Computed values

## surface reaction NH$_{3}$_ads + O_ads → NH$_{2}$_ads + OH_ads on Al-terminated Al$_{3}$Ti(110)
harmonic transition-state theory on r²SCAN+rVV10//rev-vdW-DF2 results
remark: the same calculation in rev-vdW-DF2 missed its lab check on barriers; the barrier may be too low, as DFT didn't follow the whole path
log10 of the forward rate constant in s⁻¹ (200 °C, per site at unit coverages): 0.2
log10 of the forward rate constant in s⁻¹ (300 °C, per site at unit coverages): 2.1
log10 of the forward rate constant in s⁻¹ (400 °C, per site at unit coverages): 3.5
log10 of the backward rate constant in s⁻¹ (300 °C, per site at unit coverages): 5.6

## PFO* dissociation to PF* + O* at the (111) surface of rhodium
harmonic transition-state theory on rev-vdW-DF2 results
remark: this method missed its lab check on barriers
log10 of the forward rate constant in s⁻¹ (200 °C): -0.7
log10 of the forward rate constant in s⁻¹ (300 °C): 1.7
log10 of the forward rate constant in s⁻¹ (400 °C): 3.4
log10 of the backward rate constant in s⁻¹ (300 °C, per site at unit coverages): 2.1

## reaction Ru(cymene)(chd)* + O* → Ru(cyclo[CH2CHCHCHCHCH])(cymene)* + OH* on Ru(10-15), chd: 1,3-cyclohexadiene, cymene: p-cymene
harmonic transition-state theory on r²SCAN+rVV10//rev-vdW-DF2 results
remark: the same calculation in rev-vdW-DF2 missed its lab check on barriers; the barrier may be far too high, as the path may not begin at the reactant's lowest pose
log10 of the forward rate constant in s⁻¹ (200 °C, per site at unit coverages): -0.3
log10 of the forward rate constant in s⁻¹ (300 °C, per site at unit coverages): 2.0
log10 of the forward rate constant in s⁻¹ (400 °C, per site at unit coverages): 3.6
log10 of the backward rate constant in s⁻¹ (300 °C, per site at unit coverages): -0.2

## surface reaction CNH$_{2}$_ads → CNH_ads + H_ads on Al$_{3}$Sc(111), Al/Sc termination
harmonic transition-state theory on optB88-vdW//rev-vdW-DF2 results
remark: the same calculation in rev-vdW-DF2 missed its lab check on barriers
log10 of the forward rate constant in s⁻¹ (200 °C): 3.2
log10 of the forward rate constant in s⁻¹ (300 °C): 5.0
log10 of the forward rate constant in s⁻¹ (400 °C): 6.3
log10 of the backward rate constant in s⁻¹ (300 °C, per site at unit coverages): 2.1

## the reaction CH3CH2CH2* → CH3CHCH2* + H* on Al-terminated θ-CuAl2(001)
harmonic transition-state theory on RPBE//rev-vdW-DF2 results
log10 of the forward rate constant in s⁻¹ (200 °C): 1.4
log10 of the forward rate constant in s⁻¹ (300 °C): 3.4
log10 of the forward rate constant in s⁻¹ (400 °C): 4.8
log10 of the backward rate constant in s⁻¹ (300 °C, per site at unit coverages): 6.6

## H abstraction from adsorbed cyclo[CH$_{2}$CH$_{2}$CH$_{2}$CH$_{2}$CH] giving adsorbed cyclo[CH$_{2}$CH$_{2}$CH$_{2}$CHCH] and adsorbed H on Si-terminated C54-TiSi$_{2}$(111)
harmonic transition-state theory on r²SCAN+rVV10//rev-vdW-DF2 results
remark: the same calculation in rev-vdW-DF2 missed its lab check on barriers
log10 of the forward rate constant in s⁻¹ (200 °C): 0.4
log10 of the forward rate constant in s⁻¹ (300 °C): 2.6
log10 of the forward rate constant in s⁻¹ (400 °C): 4.2
log10 of the backward rate constant in s⁻¹ (300 °C, per site at unit coverages): 5.8

## splitting of Ir(C$_{2}$H$_{5}$)F$_{5}$* into co-products IrF$_{5}$* and C$_{2}$H$_{5}$* on the (111) face of iridium
harmonic transition-state theory on r²SCAN+rVV10//rev-vdW-DF2 results
remark: the same calculation in rev-vdW-DF2 missed its lab check on barriers; only an estimate, as no saddle converged
log10 of the forward rate constant in s⁻¹ (200 °C): -1.9
log10 of the forward rate constant in s⁻¹ (300 °C): 0.7
log10 of the forward rate constant in s⁻¹ (400 °C): 2.5
log10 of the backward rate constant in s⁻¹ (300 °C, per site at unit coverages): -2.8

## CHCHC(ads) → CHC(ads) + CH(ads) on PtSi(011) with Si termination, axes b < a < c
harmonic transition-state theory on rev-vdW-DF2 results
remark: this method missed its lab check on barriers
log10 of the forward rate constant in s⁻¹ (200 °C): -7.2
log10 of the forward rate constant in s⁻¹ (300 °C): -3.4
log10 of the forward rate constant in s⁻¹ (400 °C): -0.8

## C$_{2}$H$_{5}$* + O* -> CH$_{3}$CH* + OH* on Mo (110)
harmonic transition-state theory on r²SCAN+rVV10//rev-vdW-DF2 results
remark: the same calculation in rev-vdW-DF2 missed its lab check on barriers
log10 of the forward rate constant in s⁻¹ (200 °C, per site at unit coverages): -0.8
log10 of the forward rate constant in s⁻¹ (300 °C, per site at unit coverages): 1.6
log10 of the forward rate constant in s⁻¹ (400 °C, per site at unit coverages): 3.3
log10 of the backward rate constant in s⁻¹ (300 °C, per site at unit coverages): 8.1

## Si$_{2}$Cl$_{6}$* → SiCl$_{2}$SiCl$_{3}$* + Cl* on O-precovered, Si-terminated tetragonal MoSi$_{2}$(112) (9.7 O/nm²), slab area 1.24 × 10⁻¹⁴ cm² per cell
harmonic transition-state theory on RPBE//rev-vdW-DF2 results
remark: the surface itself rearranges; the layer rearranges into a lower form than its reference; the layer has a lower arrangement that the search missed; counts from the reactant's rearranged layer; the search may have missed a lower arrangement of the layer; may include a further rebuilding of the surface; the barrier may be too low, as DFT didn't follow the whole path; the reactant is unbound in this method, so this means little
log10 of the forward rate constant in s⁻¹ (200 °C): 1.5
log10 of the forward rate constant in s⁻¹ (300 °C): 3.6
log10 of the forward rate constant in s⁻¹ (400 °C): 5.0

## reaction Co(tmeda)(C2H5)Cl* → Co(tmeda)(C2H4)Cl* + H* on Al/Co-terminated CoAl(110), tmeda: tetramethylethylenediamine
harmonic transition-state theory on RPBE//rev-vdW-DF2 results
remark: the program warned about an electronic state
log10 of the forward rate constant in s⁻¹ (200 °C): 10.0
log10 of the forward rate constant in s⁻¹ (300 °C): 10.5
log10 of the forward rate constant in s⁻¹ (400 °C): 10.9

## Langmuir–Hinshelwood step HI* + O* → OH* + I* on Si-terminated NbSi$_{2}$(10$\bar{1}$2)
harmonic transition-state theory on optB88-vdW//rev-vdW-DF2 results
remark: the same calculation in rev-vdW-DF2 missed its lab check on barriers; the surface itself rearranges
log10 of the forward rate constant in s⁻¹ (200 °C, per site at unit coverages): 12.1
log10 of the forward rate constant in s⁻¹ (300 °C, per site at unit coverages): 12.1
log10 of the forward rate constant in s⁻¹ (400 °C, per site at unit coverages): 12.2
log10 of the backward rate constant in s⁻¹ (300 °C, per site at unit coverages): 5.0

## elementary step cyclo[CH(SiH$_{2}$)CHCHCHCH]* → cyclo[CH(SiH)CHCHCHCH]* + H* on ScSi(010) (Sc/Si termination, lattice parameters c < a < b)
harmonic transition-state theory on optB88-vdW//rev-vdW-DF2 results
remark: the same calculation in rev-vdW-DF2 missed its lab check on barriers; the program warned about an electronic state
log10 of the forward rate constant in s⁻¹ (200 °C): 6.2
log10 of the forward rate constant in s⁻¹ (300 °C): 7.5
log10 of the forward rate constant in s⁻¹ (400 °C): 8.3
log10 of the backward rate constant in s⁻¹ (300 °C, per site at unit coverages): 7.6

## the reaction Mo(NH3)(CO)* → Mo(NH3)* + CO* on Mo/N-terminated β-Mo2N(001)
harmonic transition-state theory on r²SCAN+rVV10//rev-vdW-DF2 results
remark: the same calculation in rev-vdW-DF2 missed its lab check on barriers
log10 of the forward rate constant in s⁻¹ (200 °C): 7.0
log10 of the forward rate constant in s⁻¹ (300 °C): 8.0
log10 of the forward rate constant in s⁻¹ (400 °C): 8.8
log10 of the backward rate constant in s⁻¹ (300 °C, per site at unit coverages): 9.4

## the reaction HCN* → CH* + N* on Si-terminated Mo5Si3(110)
harmonic transition-state theory on rev-vdW-DF2 results
remark: this method missed its lab check on barriers
log10 of the forward rate constant in s⁻¹ (200 °C): 4.6
log10 of the forward rate constant in s⁻¹ (300 °C): 6.0
log10 of the forward rate constant in s⁻¹ (400 °C): 7.1
log10 of the backward rate constant in s⁻¹ (300 °C, per site at unit coverages): -0.5
log10 of the reaction probability per collision from the gas (300 °C): 0.0

## CH$_{3}$CCH(ads) → CH$_{3}$CC(ads) + H(ads) on Al-terminated γ-TiAl(110)
harmonic transition-state theory on rev-vdW-DF2 results
remark: this method missed its lab check on barriers
log10 of the forward rate constant in s⁻¹ (200 °C): 9.1
log10 of the forward rate constant in s⁻¹ (300 °C): 9.8
log10 of the forward rate constant in s⁻¹ (400 °C): 10.3
log10 of the backward rate constant in s⁻¹ (300 °C, per site at unit coverages): 6.1
log10 of the reaction probability per collision from the gas (300 °C): 0.0